{"compound": "AlTi₇N₈ (aluminum titanium nitride)", "space_group": "Fm3̄m, cubic", "system": "dilute limit of Si doping", "method": "DFT (r2SCAN)", "remark": "it replaces Al; with a chemical potential of -2.23 eV for the replaced atom", "heat of solution ΔH_sol from the pure element [eV]": 0.40}
{"compound": "BaNb₇O₉ (barium niobium oxide)", "space_group": "P4/mmm, tetragonal", "system": "dilute limit of Si doping", "method": "DFT (r2SCAN)", "remark": "it replaces Nb; with a chemical potential of -0.13 eV for the replaced atom", "heat of solution ΔH_sol from the pure element [eV]": 2.20}
{"compound": "Mo₃S₄ (molybdenum sulfide)", "space_group": "R3̄, rhombohedral", "system": "dilute limit of Si doping", "method": "DFT (r2SCAN)", "remark": "it replaces S; with a chemical potential of -1.47 eV for the replaced atom", "heat of solution ΔH_sol from the pure element [eV]": 0.92}
{"compound": "NiAs-type BiPt", "space_group": "P6₃/mmc, hexagonal", "system": "dilute limit of Mo doping", "method": "DFT (r2SCAN)", "remark": "it replaces Bi; with a chemical potential of -0.56 eV for the replaced atom", "heat of solution ΔH_sol from the pure element [eV]": 1.34}
{"compound": "intermetallic Co₃Ru", "space_group": "P6̄m2, hexagonal", "system": "dilute limit of Sr doping", "method": "DFT (r2SCAN)", "remark": "it replaces Co; with a chemical potential of 0.0 eV for the replaced atom", "heat of solution ΔH_sol from the pure element [eV]": 3.65}
{"compound": "intermetallic Zr₆CoGa₂", "space_group": "P6̄2m, hexagonal", "system": "dilute limit of Al doping", "method": "DFT (r2SCAN)", "remark": "it replaces Ga; with a chemical potential of -1.59 eV for the replaced atom", "heat of solution ΔH_sol from the pure element [eV]": -1.22}
{"compound": "intermetallic ZrNi₂Zn₂₀", "space_group": "Fd3̄m, cubic", "system": "dilute limit of Mn doping", "method": "DFT (r2SCAN)", "remark": "it replaces Ni; with a chemical potential of -1.3 eV for the replaced atom", "heat of solution ΔH_sol from the pure element [eV]": -0.37}
{"compound": "hexagonal close-packed Ru", "system": "dilute limit of Ta doping", "method": "DFT (r2SCAN)", "remark": "it replaces Ru", "heat of solution ΔH_sol from the pure element [eV]": -0.73, "ΔH_sol at saturation [eV]": 0.34, "relaxation volume ΔV_rel [Å³ per solute atom]": 4.2, "strongest solute–vacancy binding energy among neighboring sites [eV]": 0.18}
{"compound": "MoN", "space_group": "P63/mmc", "system": "dilute S solute", "method": "DFT (r2SCAN)", "remark": "it replaces N; with a chemical potential of -1.09 eV for the replaced atom", "heat of solution ΔH_sol from the pure element [eV]": 1.03}
{"compound": "SrPtGe", "space_group": "P213", "system": "dilute Sb solute", "method": "DFT (r2SCAN)", "remark": "it replaces Ge; with a chemical potential of -1.19 eV for the replaced atom", "heat of solution ΔH_sol from the pure element [eV]": -1.19}
{"compound": "intermetallic WFe₂", "space_group": "P6₃/mmc, hexagonal", "system": "dilute limit of S doping", "method": "DFT (r2SCAN)", "remark": "it replaces Fe; with a chemical potential of 0.0 eV for the replaced atom", "heat of solution ΔH_sol from the pure element [eV]": 0.25}
{"compound": "beta1-Cu3Al", "space_group": "Fm-3m", "system": "dilute W solute", "method": "DFT (r2SCAN)", "remark": "it replaces Cu; with a chemical potential of -0.06 eV for the replaced atom", "heat of solution ΔH_sol from the pure element [eV]": 1.69}
{"compound": "intermetallic NiCu₇", "space_group": "Fm3̄m, cubic", "system": "dilute limit of V doping", "method": "DFT (r2SCAN)", "remark": "it replaces Cu; with a chemical potential of 0.0 eV for the replaced atom", "heat of solution ΔH_sol from the pure element [eV]": 0.41}
{"compound": "Ti₃VN₄ (titanium vanadium nitride)", "space_group": "Pm3̄m, cubic", "system": "dilute limit of Pt doping", "method": "DFT (r2SCAN)", "remark": "it replaces N; with a chemical potential of -2.14 eV for the replaced atom", "heat of solution ΔH_sol from the pure element [eV]": 4.62}
{"compound": "WC-type NbN", "system": "dilute limit of W doping", "method": "DFT (r2SCAN)", "remark": "it replaces Nb; with a chemical potential of -1.63 eV for the replaced atom", "heat of solution ΔH_sol from the pure element [eV]": -0.09}
{"compound": "theta-TaN", "system": "dilute limit of Mn doping", "method": "DFT (r2SCAN)", "remark": "it replaces Ta; with a chemical potential of -1.59 eV for the replaced atom", "heat of solution ΔH_sol from the pure element [eV]": 0.45}